DFT results

Compound	Space group	Case	Functional	Result
Hf2Ti3Rh	R-3m	-	r2SCAN	density of electronic states g(E) within roughly 0.4 eV on either side of the Fermi level 1.205 states/eV per atom
ZrTaV4	F-43m	-	HSE06	density of electronic states g(E) within roughly 0.4 eV on either side of the Fermi level 1.232 states/eV per atom
HfNi2Te3	No. 12	-	optPBE-vdW	density of electronic states g(E) within roughly 0.4 eV on either side of the Fermi level 0.812 states/eV per atom
Zr6MnIn2	P-62m	neutral Zr interstitial, 27-atom cell	r²SCAN+rVV10	density of electronic states g(E) within roughly 0.4 eV on either side of the Fermi level 0.928 states/eV per atom
SrNi3Ge2	No. 194	-	HSE06	density of electronic states g(E) within roughly 0.4 eV on either side of the Fermi level 0.375 states/eV per atom
Ca2Ag4ZnAl3	No. 115	substitutional Au impurity at the Ag site (AuAg) (site 3 of 3), 1 of 16 replaced	PBEsol	density of electronic states g(E) within roughly 0.4 eV on either side of the Fermi level 0.491 states/eV per atom
Fe6Mn2Co	No. 148	-	MS0	density of electronic states g(E) within roughly 0.4 eV on either side of the Fermi level 0.649 states/eV per atom; spin polarisation in the vicinity of the Fermi level 16.73 %; highest spin magnetic moment among all atomic sites 2.276 μ_B
Ge4Si5C3	No. 156	substitutional Sb impurity at the Ge site (SbGe) (site 1 of 4), 1 of 12 replaced	r2SCAN	density of electronic states g(E) within roughly 0.4 eV on either side of the Fermi level 0.117 states/eV per atom